Calculated properties

| Compound | Symmetry | Functional | Remark | Result |
|---|---|---|---|---|
| Na₃BS₃ | C2/c, No. 15 | HSE06 | - | theoretical Eg (direct) 3.72 eV |
| Pb₃GeO₅ | P2₁, No. 4 | PET-MAD corrected by r2SCAN, by classical dynamics | an upper limit | base-10 logarithm of the oxygen tracer diffusivity D* (or its upper bound) at 1200 K and 2% vacancies on the O sublattice, by MD using a DFT-corrected machine-learning potential -6.33 cm²/s; log O-ion conductivity (or upper bound) at 1200 K with 2% O vacancies -1.06 log₁₀ of S/cm |
| Si: silicon with 2 O and 2 P added, and 2 Si removed, in charge state +1, structure 06bcbe | - | r2SCAN | - | E − E_initial -2.70 eV |
| CeZr₃Sb | P4/nmm, No. 129 | r2SCAN+rVV10 | - | theoretical bandgap 0.00 eV |